Computed values

Crystal  Space group  Case  Theory  Remark  Result
B27 TiSi  -  (1 0 0) face, thickness t = 9.8 Å  PBEsol  doubtful: it includes the strain energy of another functional's geometry  surface energy 2.55 J/m²
cubic Al3BN4  P-43m  -  MACE-MPA-0 (machine-learned potential)  -  highest zone-centre vibration of the computed cell 748.1 cm⁻¹; energy of mixing from BN and AlN in the F-43m structure 225.3 meV/atom
monoclinic Ga2AlAs3  Cm  neutral point defect V_As (next to 1 Al and 3 Ga), referenced to the elemental phases, 30 atoms per supercell, biaxial ε∥ = -1% in (001)  PBEsol  doubtful  formation energy 3.22 eV
rucklidgeite (PbBi2Te4)  R-3m  sheet, 1 layer  rev-vdW-DF2  -  ionization potential 5.59 eV
PdGe  -  thin film exposing the (001) face, about 10 Å thick, with aluminum in place of the outermost germanium  r2SCAN+rVV10  -  work function 4.19 eV
HfSnS4  Imma  -  MACE-MPA-0 (machine-learned potential)  -  lowest optical phonon at the zone centre (negative if imaginary) 48.03 cm⁻¹
trigonal TiMoS3Se  P3m1  neutral point defect Se_S (site 1 of 6), 36 atoms per supercell  rev-vdW-DF2  -  density of states within about 0.4 eV of the Fermi level 0.280 states/eV per atom
tetragonal ordered W0.5Mo0.5O3  P4mm  point defect N_O (next to 1 W), N doping level: 16.7%  r²SCAN  -  net spin moment of the cell 1 μB; largest spin moment on one atom 0.490 μB